- Pnma GdAlO3(001) on Pnma YFeO3(100), fit 2: r2SCAN+rVV10 with HSE06 band edges (remark: 4f levels left out) valence-band offset (film minus the substrate) -0.805 eV, conduction-band offset (film minus the substrate) 2.40 eV
- I41/a BaMoO4(001) on P213 ZrOS(100): r2SCAN+rVV10 with HSE06 band edges valence-band offset (film minus the substrate) -2.55 eV, conduction-band offset (film minus the substrate) -0.509 eV
- cubic CdS (111)A/rhombohedral RbHoSe2 (0001): r2SCAN+rVV10 with HSE06 band edges (remark: 4f levels left out) valence-band offset (film minus the substrate) -0.557 eV, conduction-band offset (film minus the substrate) -1.01 eV
- cubic CdS (110)/cubic BeS (110): r2SCAN+rVV10 with HSE06 band edges valence-band offset (film minus the substrate) 0.125 eV, conduction-band offset (film minus the substrate) -1.84 eV
- Pnma LaScO3(100) on Pnma YScO3(001): r2SCAN+rVV10 with HSE06 band edges valence-band offset (film minus the substrate) -0.261 eV, conduction-band offset (film minus the substrate) -0.725 eV
- cubic ZnS (110)/tetragonal AgTcO4 (001), lattice match 2: r2SCAN+rVV10 with HSE06 band edges valence-band offset (film minus the substrate) 1.10 eV, conduction-band offset (film minus the substrate) 1.99 eV
- monoclinic HfSe3 (001)/orthorhombic CaTiO3 (010), lattice match 3: r2SCAN+rVV10 with HSE06 band edges valence-band offset (film minus the substrate) 1.64 eV, conduction-band offset (film minus the substrate) -1.46 eV
- rhombohedral BaSiF6 (10-10)/monoclinic ScTaO4 (010): r2SCAN+rVV10 with HSE06 band edges valence-band offset (film minus the substrate) -2.61 eV, conduction-band offset (film minus the substrate) 1.91 eV
- cubic CdF2 (110)/chalcopyrite CuBS2 (101): r2SCAN+rVV10 with HSE06 band edges valence-band offset (film minus the substrate) -3.36 eV, conduction-band offset (film minus the substrate) -0.869 eV
- tetragonal Ba4Sb2O (001)/rhombohedral NaN3 (01-12): r2SCAN+rVV10 with HSE06 band edges valence-band offset (film minus the substrate) 2.30 eV, conduction-band offset (film minus the substrate) -1.98 eV
- cubic KCl (100)/cubic antiperovskite Sr3BiN (110): r2SCAN+rVV10 with HSE06 band edges valence-band offset (film minus the substrate) -5.54 eV, conduction-band offset (film minus the substrate) 0.327 eV
- orthorhombic YF3 (101)/monoclinic La2SiO5 (100): r2SCAN+rVV10 with HSE06 band edges valence-band offset (film minus the substrate) -3.31 eV, conduction-band offset (film minus the substrate) 0.758 eV
- Fm-3m SrO(100) on Fm-3m HfO2(111): r2SCAN+rVV10 with HSE06 band edges valence-band offset (film minus the substrate) 2.72 eV, conduction-band offset (film minus the substrate) 2.06 eV
- C2/c BeP2(110) on I-42d CuInTe2(110): r2SCAN+rVV10 with HSE06 band edges valence-band offset (film minus the substrate) -0.247 eV, conduction-band offset (film minus the substrate) 0.470 eV
- B1 LiF (100)/tetragonal BaSrTi2O6 (110) [perovskite (100)]: r2SCAN+rVV10 with HSE06 band edges valence-band offset (film minus the substrate) -2.64 eV, conduction-band offset (film minus the substrate) 5.91 eV
- orthorhombic BaCl2 (101)/SnSe (100) (Pnma): r2SCAN+rVV10 with HSE06 band edges valence-band offset (film minus the substrate) -3.27 eV, conduction-band offset (film minus the substrate) 2.00 eV
- cubic CsF (100)/orthorhombic perovskite BaTiO3 (100): r2SCAN+rVV10 with HSE06 band edges valence-band offset (film minus the substrate) -2.04 eV, conduction-band offset (film minus the substrate) 1.79 eV
- P42/mnm SnO2(110) on Cmcm CaSO4(100): r2SCAN+rVV10 with HSE06 band edges valence-band offset (film minus the substrate) 0.323 eV, conduction-band offset (film minus the substrate) -5.04 eV
- cubic SrF2 (110)/monoclinic ScAl3N4 (010) [wurtzite (11-20)]: r2SCAN+rVV10 with HSE06 band edges valence-band offset (film minus the substrate) -4.01 eV, conduction-band offset (film minus the substrate) 0.0191 eV
- hexagonal WSe2 (0001)/hexagonal perovskite Ba5Nb4O15 (0001): r2SCAN+rVV10 with HSE06 band edges valence-band offset (film minus the substrate) 1.19 eV, conduction-band offset (film minus the substrate) -1.50 eV
- cubic LiCl (100)/cubic BaTe (100): r2SCAN+rVV10 with HSE06 band edges valence-band offset (film minus the substrate) -3.02 eV, conduction-band offset (film minus the substrate) 2.83 eV
- P3221 SiO2(01-11) on I-42d ZnSnAs2(110): r2SCAN+rVV10 with HSE06 band edges valence-band offset (film minus the substrate) -3.63 eV, conduction-band offset (film minus the substrate) 3.59 eV
- rhombohedral CaCN2 (01-12)/rhombohedral Ca2AsI (10-14): r2SCAN+rVV10 with HSE06 band edges valence-band offset (film minus the substrate) -1.80 eV, conduction-band offset (film minus the substrate) 0.953 eV
- Fm-3m RbF(100) on F-43m CdTe(110): r2SCAN+rVV10 with HSE06 band edges valence-band offset (film minus the substrate) -3.69 eV, conduction-band offset (film minus the substrate) 2.76 eV
- cubic KCl (100)/tetragonal HgI2 (001): r2SCAN+rVV10 with HSE06 band edges valence-band offset (film minus the substrate) -1.21 eV, conduction-band offset (film minus the substrate) 3.62 eV
- NaCl-type NaI (110)/orthorhombic RuSb2 (101), lattice match 3: r2SCAN+rVV10 with HSE06 band edges valence-band offset (film minus the substrate) -2.30 eV, conduction-band offset (film minus the substrate) 1.64 eV
- cubic ZnTe (110)/orthorhombic RuSb2 (010): r2SCAN+rVV10 with HSE06 band edges valence-band offset (film minus the substrate) -0.000258 eV, conduction-band offset (film minus the substrate) 1.51 eV
- rhombohedral Al2O3 (0001)/cubic Ge (111): r2SCAN+rVV10 with HSE06 band edges valence-band offset (film minus the substrate) -3.42 eV, conduction-band offset (film minus the substrate) 4.10 eV [expt.: the interface of Ge with Al2O3: conduction band offset 2.1 eV (Al2O3's edge is the higher, ALD film, internal photoemission)]
- Pm-3m SrTiO3(100) on Aem2 Bi2TeO5(100): r2SCAN+rVV10 with HSE06 band edges valence-band offset (film minus the substrate) -0.405 eV, conduction-band offset (film minus the substrate) -0.157 eV
- rhombohedral KNdS2 (10-14)/cubic PbS (100): r2SCAN+rVV10 with HSE06 band edges (remark: 4f levels left out) valence-band offset (film minus the substrate) -1.59 eV, conduction-band offset (film minus the substrate) 1.04 eV
- hexagonal ZnO (0001)B/trigonal HfSe2 (0001), lattice match 2: r2SCAN+rVV10 with HSE06 band edges valence-band offset (film minus the substrate) -0.172 eV, conduction-band offset (film minus the substrate) 1.35 eV
- hexagonal BeO (0001)A/trigonal MgO2H2 (0001): r2SCAN+rVV10 with HSE06 band edges valence-band offset (film minus the substrate) 0.585 eV, conduction-band offset (film minus the substrate) 3.64 eV